First-principles data

Formula, Symmetry, Case, Theory, Remark, Result
Zr at the Σ9 (111)/(-1-15)[1-10] asymmetric tilt grain boundary in fcc Cu, -, "substituting on the most compressed Cu site, one solute atom per 1.00 nm²", r²SCAN, this method missed its lab check, segregation energy from a substitutional site in bulk Cu (negative if bound) 0.49 eV
wurtzite-phase GaN in which phosphorus occupies 2.08% of the anion positions, -, Ga48PN47 cell at its equilibrium lattice parameters, r2SCAN+rVV10, the same calculation in HSE06 missed its lab check, calculated band gap (counting any defect levels) 2.08 eV
Al7BN8, Cm, "interstitial Ta, chemically ordered alloy", G₀W₀@r2SCAN + r2SCAN relaxation energies, "a lower state may be missing; spin-orbit coupling matters here, and is left out; less sure for a partly filled d or f shell; the host's gap may be too narrow; not converged with the cell's size; not checked against measurements", transition level above valence band (0/-1) 3.37 eV
Nb ad-cluster of 3 atoms on Ag(111), -, "lowest-energy isomer identified, without surface reaction", RPBE, the same calculation in r2SCAN+rVV10 missed its lab check, binding energy per atom against isolated adatoms (positive if bound) 1.99 eV; energy to detach one atom as an isolated adatom 2.76 eV; energy per atom relative to the bulk metal 2.25 eV; binding energy per atom against free atoms (positive if bound) 4.14 eV
bare Al(111), -, "band of the symmetric N-C stretch of CH3 bonded to N (one mode per cell) at the reacting site before the step SiMe3* → SiMe2* + Me* (earlier: SiMe3(NMe2) dissociates at its bond to NMe2), 1.1 nm² cell", GGA-PBEsol, -, mean length of the stretching bonds 1.467 Å
amorphous indium gallium zinc oxide with an atomic ratio of In:Ga:Zn = 1:4:1, -, "O atom (bonded to 1 In and 2 Ga at 1.84 to 2.12 Å), defect-free, melt-quenched sample 6", r²SCAN, "such values missed their lab check; a learned potential made the glass; the sign means little, as η is near 1", quadrupole coupling C_Q of ¹⁷O 4.55 MHz; field-gradient asymmetry η 0.93
polar orthorhombic (Pca21) Hf0.5Zr0.5O2 with Y on 6.25% of the cation sites and Ta on 6.25% of the cation sites, -, "(001) film at -2% biaxial strain, one quasi-random Hf14Zr14Y2Ta2O64 cell, lowest unconstrained path found for polarization reversal in 32 formula units", r2SCAN+rVV10, not checked against measurements; the path passes a structure below both polar states, switching barrier 32.9 meV per formula unit
"SiO2(101) (α-cristobalite, 4.9 single silanols/nm²)", -, "band of the torsion of OH bonded to Si (one mode per cell) at the reacting site after the step O-H* + Si(nPr)(OMe)3 → O-Si(nPr)(OMe)2* + MeOH, 1.6 nm² supercell", GGA-PBEsol, "not checked against measurements; the product may have lower forms; rough, from few k-points", "infrared intensity (per cell, summed over both in-plane directions) 61 km/mol"
InGaZnO4 with an amorphous structure, -, "reaction Zn-O + HBr → Zn-Br + H-O of one molecule with one Zn-O bond, at one 1.92 Å bond chosen for a low-lying TS, where the attacked Zn has 4 O neighbors and the leaving O has 2 Ga and 1 Zn, at 122° and 123° to the bond", r2SCAN+rVV10, a learned potential made the glass; other bonds change too; the molecule falls apart with no barrier; the attacked bond doesn't fully break; includes a lasting rearrangement of the glass, zero-point correction to the reaction energy (from the free gas and the empty glass) 0.13 eV
amorphous Na2Si2O5, -, "one Ar atom, at one cell's bottleneck, in a ring of 2 Na, 4 Si and 6 O atoms, centred 2.13 Å from the nearest atom of the undisturbed glass, closest contact Ar to Na 2.53 Å", PBE0-D3(BJ) on r2SCAN+rVV10 geometries, not checked against measurements; a learned potential made the glass; bonds of the glass change, "barrier to permeation (highest point of the easiest path through the glass, relative to the free gas) 1.75 eV; barrier to diffusion (highest point of the easiest path through the glass, relative to the lowest site) 1.38 eV"
ordered Ga0.75Al0.25P, P-43m, "substitutional Na on the Al site, chemically ordered alloy", r²SCAN, this charge state isn't settled, "distance from the Na atom to its nearest neighbour, Ga (charge +4) 2.51 Å; displacement of the Na atom from the lattice site (charge +4) 2.45 Å; distance from the Na atom to its nearest neighbour, P (charge -1) 2.58 Å; displacement of the Na atom from the lattice site (charge -1) 0.28 Å; distance from the Na atom to its nearest neighbour, P (charge -2) 2.55 Å; displacement of the Na atom from the lattice site (charge -2) 0.02 Å"
"SiH2I2* ⟶ SiH2I* + I* on a 5.1 nm⁻² F-precovered, Si-terminated PtSi(011) surface (b < a < c)", -, 1.58 nm² surface supercell, rev-vdW-DF2, not checked against measurements; it may split as it lands, reaction energy (each species adsorbed separately) -0.05 eV
ordered Hf0.5Zr0.5O2, Pc, "defect pair of interstitial H and substitutional W on the Hf site, total magnetic moment 2 μB for q = -1 and 1 μB for q = -2, metastable configuration at q = -2", HSE, the host also self-traps holes; such values missed their lab check, emission width at 0 K (hole capture at charge -2) 0.47 eV
CHCHCCH(O)CH2CH2CC* dissociation to CHCHCCH(O)CH2CHCC* + H* at the (100) surface of rhodium, -, -, rev-vdW-DF2, this method missed its lab check, activation barrier from the adsorbed reactant 1.17 eV
"SiMe3(NHSiMe3) adsorbed on hydroxylated monoclinic HfO2(001), with 7.6 bridging OH per nm²", -, "non-dissociative adsorption, θ = 0.95 nm⁻²", HSE06-D3//r2SCAN+rVV10, not checked against measurements, adsorption energy (negative if bound) -1.24 eV
ZnSnO3 with an amorphous structure, -, "reaction Sn-O + H2 → Sn-H + H-O of one molecule with one Sn-O bond, scission of one typical 2.09 Å bond, first shell of attacked Sn: 6 O, of departing O: 2 Sn + 1 Zn, O-centered angles involving this bond 98° and 108°", PBE0-D3(BJ) on r2SCAN+rVV10 geometries, the same calculation in r2SCAN+rVV10 missed its lab check on reaction energies; a learned potential made the glass; other bonds change too; the search is unsure in glasses with a metal; reducing the cations instead may be far more favourable, "reaction energy (from the free gas and the empty glass, negative if favourable) 1.64 eV"
S in place of one Si atom 0.4 Å below the Si-terminated ZrSi2(021) surface, -, axes c < a < b, BEEF-vdW on rescaled rev-vdW-DF2 geometries, the same calculation in rev-vdW-DF2 missed its lab check on pure metals, "substitution energy (S taken from gaseous H2S minus H2, Si returned to solid Si) -1.53 eV; segregation energy (from the like site 5.3 Å deep, negative if this site is favored) -1.68 eV"
4H-silicon carbide, -, "defect pair of substitutional P on the C site and substitutional Mg on the Si site, on the quasi-cubic site of C and the quasi-cubic site of Si, net spin 1 μB at charge 0 and 0 μB at charge -1", HSE, "from an extrapolated curve; such barriers missed their lab check, and real ones can be far lower", classical capture barrier from the configuration-coordinate curves (hole capture at charge -1) 0.26 eV
CH3CHI on CH2CHCH2-precovered Ir(111) (2.9 CH2CHCH2/nm²), -, 1.03 nm² surface supercell, rev-vdW-DF2, -, shortest bond from adsorbate C to surface Ir 2.04 Å; shortest bond from adsorbate I to surface Ir 2.68 Å; C-H bond length within the adsorbate 1.10 Å; C-C bond length within the adsorbate 1.51 Å; C-I bond length within the adsorbate 2.29 Å
zircon-type hafnium silicate, -, "defect pair of substitutional Y on the Hf site and substitutional La on the Hf site, charge 0, spin 1, about C1 symmetry, nucleus: O with 1 Si at 1.62 Å, 1 Hf at 2.15 Å and 1 Y at 2.60 Å, 6.67 Å from the atom with the most spin", PBEsol on HSE06 geometries, the defect's images may have set the spin's place, isotropic ¹⁷O hyperfine coupling a -6.99 MHz; axial ¹⁷O hyperfine coupling b (A∥ = a + 2b) -24.8 MHz; quadrupole coupling eQVzz/h of ¹⁷O -4.68 MHz; net spin on the atom (in its Voronoi cell) 0.314 electrons
SrF2(111), -, "reaction Sr(NMe2)2* → Sr vacancy + Sr(NMe2)2(g) at a top Sr atom (originally bonded to 7 F), 1.29 nm² cell", ωB97M-V//r2SCAN+rVV10, not checked against measurements, desorption energy of the etch product 5.91 eV
amorphous indium zinc oxide with an atomic In:Zn ratio of 5:1, -, "O atom (bonded to 3 In at 2.05 to 2.18 Å), defect-free, melt-quenched sample 6", HSE06 on r2SCAN geometries, such values missed their lab check; a learned potential made the glass, quadrupole coupling C_Q of ¹⁷O 1.97 MHz
amorphous gallium zinc oxide with an atomic Ga:Zn ratio of 1:2, -, "O atom (bonded to 2 Ga and 1 Zn at 1.84 to 2.02 Å), defect-free, melt-quenched sample 7", r²SCAN, such values missed their lab check; a learned potential made the glass, quadrupole coupling C_Q of ¹⁷O 4.62 MHz; field-gradient asymmetry η 0.83
amorphous indium gallium zinc oxide with an atomic ratio of In:Ga:Zn = 2:3:1, -, "O atom (bonded to 2 Ga; to 3 Ga without the defect; 1.53 Å from the defect) at interstitial H (charge +1; as a hydroxyl; nearest metals Ga at 2.3 Å, Ga at 2.5 Å, Ga at 2.5 Å, Ga at 2.9 Å and Zn at 3.0 Å)", r²SCAN, "not checked against measurements; a learned potential made the glass; includes a lasting rearrangement of the glass; without the cell's charged background, about 0.2 eV higher per unit of positive charge; with the core hole its sign may differ", initial-state O 1s binding-energy shift (relative to its element's mean in the defect-free film) -0.05 eV; initial-state O 1s binding-energy shift (relative to the same atom without the defect) -0.26 eV
gaseous Co(CO)2(NO)(SMe2), -, name: dicarbonyl(dimethyl sulfide)(nitrosyl)cobalt, binary-encounter-Bethe (BEB) theory on Hartree-Fock orbitals with an ωB97M-V threshold, "not checked against measurements; its ionization threshold is unsure; Hartree-Fock's electronic state differs from DFT's, so it's rougher; spin-contaminated", peak total electron-impact ionization cross section 18.9 Å²; electron energy at the peak of the ionization cross section 94 eV
the gas-phase protolysis Pt(CH3)3Cp + HBr → Pt(CH3)3Br + CpH, -, -, ωB97M-V//ωB97X-D3(BJ), this method missed its lab check on activation energies, "activation enthalpy at 298 K (from separated reactants, singlet path) 74.4 kJ/mol"
Sb at an Ni site in a-Ni60Nb40, -, average over sites, RPBE on r2SCAN geometries, the same calculation in r2SCAN missed its lab check; a learned potential made the glass; only 2 sites gave a value; sites were chosen for an easy hop of the host's atom, activation energy of the vacancy hop relative to Ni's own (barrier difference less binding) -0.59 eV
amorphous Ga-Zn oxide (Ga:Zn = 1:5), -, "Zn atom (neighbours O at 1.91, 1.95 and 1.99 Å; H at 1.78 Å; nearest metal Zn at 2.88 Å; 1.78 Å from the defect) at an O vacancy holding one H (charge +1; as H on metal; the missing O was bonded to 4 Zn; nearest metals Zn at 1.6 Å, Zn at 2.0 Å, Zn at 2.1 Å, Zn at 2.9 Å and Zn at 3.5 Å)", HSE06 on r2SCAN geometries, such values missed their lab check; a learned potential made the glass, quadrupole coupling C_Q of ⁶⁷Zn -16.3 MHz; field-gradient asymmetry η 0.78
amorphous indium gallium oxide with an atomic In:Ga ratio of 1:2, -, "O atom (bonded to 3 Ga; 3.14 Å from the defect) at interstitial H (charge +1; as a hydroxyl; nearest metals Ga at 2.2 Å, Ga at 2.4 Å, Ga at 2.5 Å, In at 2.9 Å and Ga at 3.3 Å)", r²SCAN, such values missed their lab check; a learned potential made the glass, quadrupole coupling C_Q of ¹⁷O 6.10 MHz; field-gradient asymmetry η 0.32
the reactant complex of the gas-phase ligand exchange TaH2Cl3 + BH3 → TaH3Cl2 + BH2Cl, -, singlet, r2SCAN-D4//ωB97X-D3(BJ), not checked against measurements, enthalpy at 298 K relative to the separated reactants -184.8 kJ/mol
Ge(001) 2×1 surface without co-adsorbates, -, "reaction SiH2Cl* → SiH2* + Cl* (decomposition of an adsorbed fragment; the group's Cl moves to a surface Ge atom that is three or more bonds from its site, and its Si atom bonds to a surface Ge atom that is two bonds from its site) at the two atoms of one dimer (Ge-SiH2Cl and Sn-Cl), surface cell area 2.56 nm²", rev-vdW-DF2//r2SCAN+rVV10, not checked against measurements; the reference surface relaxed to a lower form, "reaction energy (to the product, at the best site found) 0.20 eV"
amorphous indium gallium zinc oxide with an atomic ratio of In:Ga:Zn = 3:1:2, -, "In atom (neighbours O at 2.06, 2.11, 2.17 and 2.19 Å; H at 1.81 Å; nearest metal Zn at 3.01 Å; 1.81 Å from the defect) at an O vacancy holding one H (charge -1; as H on metal; the missing O was bonded to 3 In; nearest metals In at 1.9 Å, In at 2.2 Å, In at 2.2 Å, Zn at 3.5 Å and Zn at 3.5 Å)", HSE06 on r2SCAN geometries, "such values missed their lab check, which had only other elements; a learned potential made the glass; it may ionize in a larger cell; metals trap two of the electrons, and in HSE06 such forms are almost never as stable as charge +1; includes a lasting rearrangement of the glass", quadrupole coupling C_Q of ¹¹⁵In 236 MHz; field-gradient asymmetry η 0.73